Computed values

r2SCAN predicts that a V_O–2F complex near the a-SiO2/β-Ga2O3(-201) interface (1.0 Å into the β-Ga2O3 from interface 1) (remark: one site in one model; not checked against measurements) has a binding energy (positive if bound) relative to 2 separate atoms of interstitial F 5.7 Å into the amorphous SiO2 (Fermi level at the VBM of β-Ga2O3) of 0.39 eV, a binding energy (positive if bound) relative to 2 separate atoms of interstitial F 5.7 Å into the amorphous SiO2 (Fermi level at mid-gap of β-Ga2O3) of 1.55 eV and a binding energy (positive if bound) relative to 2 separate atoms of interstitial F 5.7 Å into the amorphous SiO2 (Fermi level at the CBM of β-Ga2O3) of 1.08 eV.